Computed values

B2H6 adsorbed on bare α-quartz SiO2(0001) with siloxane-bridge termination, coverage 0.70 per nm², intact by r2SCAN+rVV10 (remark: not checked against measurements) => adsorption energy, defined as E(adsorbate/surface) − E(surface) − E(free adsorbate) -0.25 eV
SiMe3(NMe2) adsorbed on Si(111), with one H on each top Si atom, coverage 0.87 per nm², intact by CCSD(T)-corrected RPA+rSE//r2SCAN+rVV10 (remark: not checked against measurements) => adsorption energy, defined as E(adsorbate/surface) − E(surface) − E(free adsorbate) -0.36 eV